First-principles data

We ran r2SCAN+rVV10 on ZrNbTe₃ [C2/m] and found that its volume per atom is 24.9 Å^3/atom.

We ran r2SCAN+rVV10 on Ba2MgSb2 [Ibam] and found that its volume per atom is 37.4 Å^3/atom.

When Nb₂Ni₃Ga [P6₃/mmc] is calculated with DFT (r2SCAN), the volume per atom is 13.3 Å^3/atom.

We ran r2SCAN+U on Al₂CrO₅ [Cmcm] and found that its volume per atom is 9.8 Å^3/atom.

When HfOsSi [Ima2] is calculated with DFT (r2SCAN), the volume per atom is 15.6 Å^3/atom.

We ran DFT (r2SCAN) on Co₂WAl [P4/mmm] and found that its volume per atom is 12.4 Å^3/atom.

We ran DFT (r2SCAN) on Sc₂AlSnC [P4/mmm] and found that its volume per atom is 17.1 Å^3/atom.

We ran DFT (r2SCAN) on CuMnRhSe₄ [Imma] and found that its volume per atom is 19.8 Å^3/atom.